Computed values

When Rh<sub>2</sub>CuAl<sub>3</sub> in P4/mmm is calculated with PET-OMat-S (machine-learned potential), the bulk modulus B<sub>0</sub> is 158 GPa.
We ran PET-OMat-S (machine-learned potential) on Al₈IrAgCo₆ in Pm-3m and found that its bulk modulus B<sub>0</sub> is 163 GPa.
We ran DFT (PBEsol) on In<sub>2</sub>Al<sub>5</sub>P<sub>3</sub>Sb<sub>4</sub> in R3m and found that its bulk modulus B<sub>0</sub> is 59 GPa.
We ran EAM (force field) on PdCu<sub>5</sub>Ag<sub>3</sub> in Imm2 and found that its bulk modulus B<sub>0</sub> is 122 GPa.